We ran r2SCAN meta-GGA on Rh5Al2Si (Pbam) and found that its volume-normalised absorption cross-section of a small spherical particle in water over 400–700 nm is 13 μm²/μm³ and its volume-normalised absorption cross-section of a small spherical particle in water over 700–1350 nm is 3.9 μm²/μm³.

We ran r2SCAN meta-GGA on ZrNiPdGa (F-43m) and found that its volume-normalised absorption cross-section of a small spherical particle in water over 400–700 nm is 14 μm²/μm³ and its volume-normalised absorption cross-section of a small spherical particle in water over 700–1350 nm is 8.5 μm²/μm³.

When TlBa2CuO5 (P4/mmm) is calculated with r2SCAN meta-GGA, the volume-normalised absorption cross-section of a small spherical particle in water over 400–700 nm is 11 μm²/μm³ and the volume-normalised absorption cross-section of a small spherical particle in water over 700–1350 nm is 16 μm²/μm³.

We ran r2SCAN meta-GGA on Rh2TaSn (I4/mmm) and found that its volume-normalised absorption cross-section of a small spherical particle in water over 400–700 nm is 9.2 μm²/μm³ and its volume-normalised absorption cross-section of a small spherical particle in water over 700–1350 nm is 5.0 μm²/μm³.

When NiPd2Sn4 (C2/m) is calculated with r2SCAN meta-GGA, the volume-normalised absorption cross-section of a small spherical particle in water over 400–700 nm is 13 μm²/μm³ and the volume-normalised absorption cross-section of a small spherical particle in water over 700–1350 nm is 3.9 μm²/μm³.

When Ca3AuIn3Sn2 (P-62m) is calculated with r2SCAN meta-GGA, the volume-normalised absorption cross-section of a small spherical particle in water over 400–700 nm is 14 μm²/μm³ and the volume-normalised absorption cross-section of a small spherical particle in water over 700–1350 nm is 3.3 μm²/μm³.

We ran r2SCAN meta-GGA on MoCrPt6 (P4/mmm) and found that its volume-normalised absorption cross-section of a small spherical particle in water over 400–700 nm is 9.3 μm²/μm³ and its volume-normalised absorption cross-section of a small spherical particle in water over 700–1350 nm is 3.3 μm²/μm³.

When EuAgAs (P6_3/mmc) is calculated with r2SCAN meta-GGA, the volume-normalised absorption cross-section of a small spherical particle in water over 400–700 nm is 8.6 μm²/μm³ and the volume-normalised absorption cross-section of a small spherical particle in water over 700–1350 nm is 3.5 μm²/μm³.